First-principles data

Within harmonic transition-state theory on optB88-vdW//rev-vdW-DF2, the reaction SiHOC(CH3)(CHC(CH3)(O))* → SiOC(CH3)(CHC(CH3)(O))* + H* on Co/Si-terminated CoSi(100) (remark: the same calculation in rev-vdW-DF2 missed its lab check on barriers) is found to have a log10 kf(200 °C) in s⁻¹ of 9.4, a log10 kf(300 °C) in s⁻¹ of 10.2, a log10 kf(400 °C) in s⁻¹ of 10.7 and a log10 of the reverse rate coefficient in s⁻¹ per surface site at 300 °C, for unit coverages of the reacting species of 11.9.